DFT results

When Ti6Al2Ge4C3 [C2/c] is calculated with DFT (r2SCAN), the computed electronic band gap is 0.00 eV.
We ran r²SCAN+rVV10 on GdInBr6 [C2] (remark: the magnetic order is undecided) and found that its magnetic moment per atom is 0.88 μ_B/atom.
When HoCuO2 [P21/c] is calculated with r²SCANh (remark: 4f levels left out), the computed minimum direct band gap is 2.57 eV.
When NaMoAs [P21/m] is calculated with r²SCAN+rVV10, the mean atomic volume is 20.5 Å³ per atom.
We ran DFT (r2SCAN) on Li4Zn5Ga2SiAs8 [P-42m] and found that its magnetic moment per atom is 0.00 μ_B/atom.
When VF5 (vanadium(V) fluoride) [P1] is calculated with r²SCAN+rVV10, the formation energy is -2.93 eV/atom. When VF5 (orthorhombic, Pnma) is measured, the formation enthalpy is -1481 kJ/mol.
We ran r²SCAN+rVV10 on Mg8MoCd7Sn15BAs32 [P1] and found that its bulk elastic modulus is 58 GPa.
We ran DFT (r2SCAN) on a (100)-oriented MgZnO2 surface [I41/amd] and found that its E_surf is 0.97 J m-2.